Calculated properties

trigonal ordered W$_{0.75}$Mo$_{0.25}$N in P3m1 | WC | near-Fermi-level density of states (DOS, window half-width ≈ 0.4 eV): 0.684 states/eV per atom
tetragonal Cu$_{2}$SrGe$_{2}$ in I4/mmm, neutral point defect V$_{Cu}$, 25-atom cell | GGA-PBEsol | near-Fermi-level density of states (DOS, window half-width ≈ 0.4 eV): 0.371 states/eV per atom
Hf$_{2}$CSn MAX phase in P6$_{3}$/mmc, point defect O$_{C}$, 1 in 8 | GGA-PBE | near-Fermi-level density of states (DOS, window half-width ≈ 0.4 eV): 0.358 states/eV per atom
rhombohedral Al$_{2}$TiScO$_{6}$ in R3 | GGA-PBEsol (remark: doubtful) | near-Fermi-level density of states (DOS, window half-width ≈ 0.4 eV): 0.349 states/eV per atom | spin polarization ratio near the Fermi energy: 96.38 %
B2 ScAg in Pm-3m, Mg substituting for Ag, 1 in 16 | GGA-PBEsol | near-Fermi-level density of states (DOS, window half-width ≈ 0.4 eV): 1.046 states/eV per atom
Li2Fe2CS in P4mm | GGA-PBE (remark: doubtful) | near-Fermi-level density of states (DOS, window half-width ≈ 0.4 eV): 0.472 states/eV per atom
trigonal TaSiC$_{2}$ in P3m1, point defect N$_{C}$ (site 1 of 6), 1 in 24 | GGA-PBE | near-Fermi-level density of states (DOS, window half-width ≈ 0.4 eV): 0.177 states/eV per atom
hexagonal Ir$_{3}$LaB$_{2}$ in P6/mmm, neutral point defect V$_{La}$, 36-atom cell | r2SCAN+rVV10 | near-Fermi-level density of states (DOS, window half-width ≈ 0.4 eV): 0.351 states/eV per atom
orthorhombic Sn$_{4}$La in Cmcm | GGA-PBEsol | near-Fermi-level density of states (DOS, window half-width ≈ 0.4 eV): 0.533 states/eV per atom
hexagonal Hg$_{3}$Li in P6$_{3}$/mmc, point defect Mg$_{Li}$, under +1.2% of biaxial strain in the (0001) plane, 16.7% Mg | PBE+rVV10L | near-Fermi-level density of states (DOS, window half-width ≈ 0.4 eV): 0.283 states/eV per atom
cubic Si$_{4}$GeC$_{3}$ in P$\bar{4}$3m, neutral point defect V$_{Ge}$, 64-atom cell | DFT-LDA (remark: doubtful: the average over energy may be far from the value at the Fermi level itself, and can even change the other way) | near-Fermi-level density of states (DOS, window half-width ≈ 0.4 eV): 0.056 states/eV per atom
CuAl3 in C2/m, Sn substituting for Al (next to 8 Al and 4 Cu), 1 in 27 | GGA-PBEsol | near-Fermi-level density of states (DOS, window half-width ≈ 0.4 eV): 0.343 states/eV per atom
orthorhombic Ni$_{3}$CoSi$_{8}$ in Pmmm, neutral point defect V$_{Si}$ (next to 4 Ni), 24-atom cell | GGA-PBEsol | near-Fermi-level density of states (DOS, window half-width ≈ 0.4 eV): 0.261 states/eV per atom
rhombohedral Si$_{2}$CGe in R3m, point defect Mg$_{Si}$ (next to 1 Ge and 3 Si), 1 in 14 | DFT-LDA | near-Fermi-level density of states (DOS, window half-width ≈ 0.4 eV): 0.152 states/eV per atom
hexagonal cupric sulfide, point defect Br$_{S}$ (4-fold site), 5.56% Br | GGA-PBEsol | near-Fermi-level density of states (DOS, window half-width ≈ 0.4 eV): 0.384 states/eV per atom
Hf3Ni2Si3 in Cmcm, neutral Hf vacancy (16-fold site), 48-atom cell | r2SCAN+rVV10 | near-Fermi-level density of states (DOS, window half-width ≈ 0.4 eV): 0.484 states/eV per atom